| formula | case | method | remark | enthalpy at 298 K relative to the separated reactants [kJ/mol] |
|---|---|---|---|---|
| encounter complex of Rh(CH$_2$CHCH$_2$)(CO) and H$_2$S en route to the oxidative-addition product RhH(CH$_2$CHCH$_2$)(SH)(CO) in the gas phase | singlet | PW6B95-D3(BJ)//ωB97X-D3(BJ) | not checked against measurements | -104.4 |
| exit-channel complex of the gas-phase AlF$_3$ + In(CH$_3$)$_3$ → Al(CH$_3$)F$_2$ + In(CH$_3$)$_2$F ligand exchange | singlet | r2SCAN-D4//ωB97X-D3(BJ) | not checked against measurements | -188.3 |
| exit-channel complex of the gas-phase MoO$_2$I$_2$ + Al(C$_2$H$_5$)$_3$ → MoO$_2$(C$_2$H$_5$)I + Al(C$_2$H$_5$)$_2$I ligand exchange | singlet | PBE0-D3(BJ)//ωB97X-D3(BJ) | not checked against measurements | -159.4 |
| intermediate of the gas-phase reaction Mo(N(CH3)2)4 + cyclo[NHSiH2NHSiH2] → Mo(NHSiH2NHSiH2N(CH3)2)(N(CH3)2)3 | singlet, whose only reacting bonds are the old Mo-N and the old Si-N and the new Si-N, off the path; second reactant: a molecular model of a silazane ring of two Si; surface modeled: silicon nitride | PBE0-D3(BJ)//ωB97X-D3(BJ) | not checked against measurements; a structure keeps a stray imaginary mode | -35.0 |
| pre-reactive complex of the abstraction Ga(C$_2$H$_5$)$_3$ + Br → Ga(CH$_3$CH)(C$_2$H$_5$)$_2$ + HBr in the gas phase | doublet | ωB97M-V//ωB97X-D3(BJ) | not checked against measurements | -144.0 |
| precursor complex in the gas-phase ligand metathesis of Ir(CH$_3$)F$_5$ with Al(CH$_3$)$_3$ giving Ir(CH$_3$)$_2$F$_4$ and Al(CH$_3$)$_2$F | quartet | PBE0-D3(BJ)//ωB97X-D3(BJ) | not checked against measurements; strong spin-orbit coupling is left out | -253.5 |
| the reactant complex of the gas-phase reaction MoH2Cp2 + Si(NH2)(OSiH3)3 → MoH(NH2)Cp2 + SiH(OSiH3)3 | singlet; second reactant: a molecular model of an amino group on oxide; surface modeled: silicon oxynitride | PW6B95-D3(BJ)//ωB97X-D3(BJ) | not checked against measurements | -46.3 |
| pre-reaction complex of the gas-phase protolysis Hf(NH$_2$)$_3$F + NH$_3$ → Hf(NH$_2$)$_4$ + HF | singlet | r2SCAN-D4//ωB97X-D3(BJ) | not checked against measurements | -62.9 |